Computed values

crystal, system, method, remark, "dE_m/dε for in-plane biaxial strain, (001) plane (ε > 0 in tension) [meV/%]", "lowest (signed) strain coefficient of the migration energy among orientations, under uniaxial tension along [100] [meV/%]", "upper limit over orientations of the slope of hopping barrier versus tensile strain, uniaxial loading along [100] [meV/%]"
4H-SiC, "diffusion of interstitial cobalt, path: the lowest for long-range travel within one plane, charge +1", r2SCAN, the supercell may bias an open shell's anisotropy; not checked against measurements, -90, -93, 20